Task: estimate the transition-state theory on ωB97M-V//r2SCAN+rVV10 result for the reaction Si-H* + EtOH → Si-OEt* + H2 (EtOH = ethanol) on Si(100)-(2×1), with one H on each dimer atom (1.18 nm² cell, gas at 10 Pa) (remark: r2SCAN+rVV10 missed its lab check on sticking probabilities; with estimated vibrations).
Answer: log10 of the rate constant of the reaction from the adsorbed state in s⁻¹ (250 °C) -2.7

Q: What does transition-state theory on rev-vdW-DF2//r2SCAN+rVV10 give for the reaction RuO4 → RuO4* (between the inhibitors) at a full inhibitor layer of 1-hexyne (bound by BuCCH → C6H9* + ½ H2; 6.1 per nm²) on pristine Cu(111) (1.48 nm² slab cell, gas phase at 10 Pa) (remark: not checked against measurements; each molecule is taken to wait as the bound ion; from a constrained structure, not a true saddle; the adsorbed precursor is ionized, so this holds only at about one per cell; the inhibitors move aside, over an unknown barrier; the top may be a constrained point on the way into the layer; with estimated vibrations)?
A: The log10 of the rate constant of the reaction from the adsorbed state in s⁻¹ (250 °C) is -2.4.

Q: What does transition-state theory on optB88-vdW//r2SCAN+rVV10 give for the reaction O-[C3H9Si]* + Hf(NMe2)4 → O-Hf(NMe2)3* + [C3H9Si]NMe2 (Hf(NMe2)4 = tetrakis(dimethylamido)hafnium) at a full inhibitor layer of methoxytrimethylsilane (bound by SiMe3(OMe) + H* → SiC3H9* + CH4O; 2.5 per nm²) on amorphous HfO2 with 6.7 OH per nm² (1.19 nm² cell, gas at 10 Pa) (remark: not checked against measurements; an unconfirmed saddle; one patch of a glass that a learned potential made; other bonds change too; with estimated vibrations)?
A: The log10 of the rate constant of the reaction from the adsorbed state in s⁻¹ (250 °C) is -10.8.

Q: What does transition-state theory on ωB97M-V//r2SCAN+rVV10 give for the reaction [C2H3O2]* + MoO2Br2 → Br* + [C2H3O2]MoO2Br at a full inhibitor layer of acetic acid (bound by AcOH + OH* → C2H3O2* + H2O; 3.4 per nm²) on amorphous SiO$_{2}$ with 4.1 OH per 100 Å² of surface (1.45 nm² slab cell, gas phase at 10 Pa) (remark: not checked against measurements; a higher saddle may lie on the way; an unconfirmed saddle; one patch of a glass that a learned potential made; the slab has a lower form; with estimated vibrations)?
A: The log10 of the rate constant of the reaction from the adsorbed state in s⁻¹ (400 °C) is -0.7.

Q: What does transition-state theory on optB88-vdW//r2SCAN+rVV10 give for the reaction N-H* + Ru(PhEt)(Et-chd) → N-Ru(Et-chd)(PhEt·H)* (Ru(PhEt)(Et-chd) = (1-ethyl-1,4-cyclohexadiene)(ethylbenzene)ruthenium) at a full inhibitor layer of acetic acid (bound by AcOH + NH2* → C2H3O2* + NH3; 4.3 per nm²) on amorphous Si3N4 with 4.3 NH2 and 4.3 NH per nm² (1.16 nm² cell, gas at 10 Pa) (remark: not checked against measurements; crowded by its periodic images; its edge-sharing tetrahedra may be unusually reactive; one patch of a glass that a learned potential made; the slab has a lower form; with estimated vibrations)?
A: The log10 of the rate constant of the reaction from the adsorbed state in s⁻¹ (250 °C) is -18.1.

Task: estimate the transition-state theory on HSE06-D3(BJ)//r2SCAN+rVV10 result for the reaction O-H* + Mo(PhEt)2 → O-Mo(PhEt)(PhEt·H)* (Mo(PhEt)2 = bis(ethylbenzene)molybdenum) at a full inhibitor layer of acetic acid (bound by AcOH + OH* → C2H3O2* + H2O; 5.4 per nm²) on amorphous Al$_{2}$O$_{3}$ with 7.2 OH per 100 Å² of surface (1.11 nm² slab cell, gas phase at 10 Pa) (remark: not checked against measurements; an unconfirmed saddle; one patch of a glass that a learned potential made; the reference layer relaxed to a lower form; the slab has a lower form; with estimated vibrations).
Answer: log10 of the rate constant of the reaction from the adsorbed state in s⁻¹ (250 °C) -37.7

Q: What does transition-state theory on rev-vdW-DF2//r2SCAN+rVV10 give for the reaction Mo(NMe2)4 → Mo(NMe2)3* + NMe2* (Mo(NMe2)4 = tetrakis(dimethylamido)molybdenum) on pristine C54-TiSi$_{2}$(001) (1.57 nm² slab cell, gas phase at 10 Pa) (remark: this method missed its lab check on sticking probabilities; its electronic state is in doubt; other bonds change too; the slab has a lower form; with estimated vibrations)?
A: The log10 of the rate constant of the reaction from the adsorbed state in s⁻¹ (250 °C) is 6.9.

Task: estimate the transition-state theory on rev-vdW-DF2//r2SCAN+rVV10 result for the reaction [C6H13S]* + Ru(EtCp)2 → EtCp* + [C6H13S]Ru(EtCp) (Ru(EtCp)2 = bis(ethylcyclopentadienyl)ruthenium) at a full inhibitor layer of hexanethiol (bound by HexSH → C6H13S* + ½ H2; 5.7 per nm²) on pristine Ru(0001) (1.57 nm² slab cell, gas phase at 10 Pa) (remark: not checked against measurements; an inhibitor lifts off the surface, over an unknown barrier; from a constrained structure, not a true saddle; with estimated vibrations).
Answer: log10 of the rate constant of the reaction from the adsorbed state in s⁻¹ (250 °C) -53.9

Q: What does transition-state theory on optB88-vdW//r2SCAN+rVV10 give for the reaction MoF6 → MoF6* (between the inhibitors) at a full inhibitor layer of pyridine (bound by pyridine → C5H4N* + ½ H2; 4.7 per nm²), less one molecule per cell, on pristine W(110) (1.48 nm² slab cell, gas phase at 10 Pa) (remark: not checked against measurements; from a constrained structure, not a true saddle; the adsorbed precursor is ionized, so this holds only at about one per cell; the inhibitors move aside, over an unknown barrier; the top may be a constrained point on the way into the layer; with estimated vibrations)?
A: The log10 of the rate constant of the reaction from the adsorbed state in s⁻¹ (400 °C) is 12.3.

Task: estimate the transition-state theory on optB88-vdW//r2SCAN+rVV10 result for the reaction Hf(NMe2)4 → Hf(NMe2)3* + NMe2* (Hf(NMe2)4 = tetrakis(dimethylamido)hafnium) at a full inhibitor layer of acetic acid (bound by AcOH + OH* → C2H3O2* + H2O; 5.6 per nm²) on model native oxide of Cu: Cu$_{2}$O(100), bridging OH coverage 5.6 per nm² (1.43 nm² slab cell, gas phase at 10 Pa) (remark: not checked against measurements; a surface atom is drawn up, over an unknown barrier; from a constrained structure, not a true saddle; its electronic state is in doubt; with estimated vibrations).
Answer: log10 of the rate constant of the reaction from the adsorbed state in s⁻¹ (250 °C) -8.4

Task: estimate the transition-state theory on rev-vdW-DF2//r2SCAN+rVV10 result for the reaction O-[C3H9Si]* + Hf(NMe2)4 → O-Hf(NMe2)3* + [C3H9Si]NMe2 (Hf(NMe2)4 = tetrakis(dimethylamido)hafnium) at a full inhibitor layer of (dimethylamino)trimethylsilane (bound by SiMe3(NMe2) + H* → SiC3H9* + C2H7N; 2.7 per nm²) on amorphous MoO$_{3}$ surface bearing 4.1 OH groups per square nanometer, a model of the native oxide on Mo metal (1.46 nm² slab cell, gas phase at 10 Pa) (remark: not checked against measurements; a structure isn't fully relaxed; from a constrained structure, not a true saddle; one patch of a glass that a learned potential made; with estimated vibrations).
Answer: log10 of the rate constant of the reaction from the adsorbed state in s⁻¹ (250 °C) -10.5

Q: What does transition-state theory on rev-vdW-DF2//r2SCAN+rVV10 give for the reaction butanal → butanal* (bound by its C and its O) on hydroxylated monoclinic ZrO2(-111), with 4.5 bridging OH per nm² (1.33 nm² cell, gas at 10 Pa) (remark: this method missed its lab check on sticking probabilities; includes a rearrangement of the surface; with estimated vibrations)?
A: The log10 of the rate constant of the reaction from the adsorbed state in s⁻¹ (250 °C) is 11.1.

Q: What does transition-state theory on rev-vdW-DF2//r2SCAN+rVV10 give for the reaction [C2H6N]* + Ru(C6H6)(chd) → [C2H6N]Ru(C6H6)* + chd (Ru(C6H6)(chd) = (benzene)(1,3-cyclohexadiene)ruthenium) at a full inhibitor layer of bis(dimethylamino)dimethylsilane (bound by SiMe2(NMe2)2 → SiC4H12N* + C2H6N*; 1.1 per nm²) on pristine TiN(100) (1.78 nm² slab cell, gas phase at 10 Pa) (remark: not checked against measurements; from a constrained structure, not a true saddle; its electronic state is in doubt; the true top may be higher; with estimated vibrations)?
A: The log10 of the rate constant of the reaction from the adsorbed state in s⁻¹ (250 °C) is -12.6.

Task: estimate the transition-state theory on ωB97M-V//r2SCAN+rVV10 result for the reaction Si-H* + AsH3 → Si-AsH2* + H2 on Si$_{0.5}$Ge$_{0.5}$(100)-2×1 surface with one hydrogen atom bonded to each end of every dimer (1.22 nm² slab cell, gas phase at 10 Pa) (remark: r2SCAN+rVV10 missed its lab check on sticking probabilities; one random arrangement of the alloy; with estimated vibrations).
Answer: log10 of the rate constant of the reaction from the adsorbed state in s⁻¹ (250 °C) -11.1

Q: What does transition-state theory on HSE06-D3(BJ)//r2SCAN+rVV10 give for the reaction MoCl5 → MoCl4* + Cl* at a full inhibitor layer of bis(dimethylamino)dimethylsilane (bound by SiMe2(NMe2)2 + 2 H* → SiC4H13N* + C2H7N; 2.0 per nm²), less one molecule per cell, on amorphous WO3 with 4.1 OH per nm² (a model of tungsten's native oxide) (1.46 nm² cell, gas at 10 Pa) (remark: not checked against measurements; an unconfirmed saddle; one patch of a glass that a learned potential made; with estimated vibrations)?
A: The log10 of the rate constant of the reaction from the adsorbed state in s⁻¹ (400 °C) is 5.0.

Q: What does transition-state theory on ωB97M-V//r2SCAN+rVV10 give for the reaction O-H* + PCl3 → O-PCl2* + HCl on a-Si$_{2}$N$_{2}$O (NH$_{2}$: 1.7 nm⁻², OH: 3.4 nm⁻², NH: 3.4 nm⁻²) (1.18 nm² slab cell, gas phase at 10 Pa) (remark: r2SCAN+rVV10 missed its lab check on sticking probabilities; its edge-sharing tetrahedra may be unusually reactive; one patch of a glass that a learned potential made; the slab has a lower form; with estimated vibrations)?
A: The log10 of the rate constant of the reaction from the adsorbed state in s⁻¹ (250 °C) is -0.5.

Q: What does transition-state theory on optB88-vdW//r2SCAN+rVV10 give for the reaction O-H* + MoO2Cl2 → O-MoO2Cl* + HCl at a full inhibitor layer of ethanol (bound by EtOH + OH* → C2H5O* + H2O; 4.7 per nm²), less one molecule per cell, on amorphous Ta$_{2}$O$_{5}$ with 4.7 OH per 100 Å² of surface (1.27 nm² slab cell, gas phase at 10 Pa) (remark: not checked against measurements; from a constrained structure, not a true saddle; one patch of a glass that a learned potential made; the products lie above the transition state; the slab has a lower form; with estimated vibrations)?
A: The log10 of the rate constant of the reaction from the adsorbed state in s⁻¹ (400 °C) is 9.9.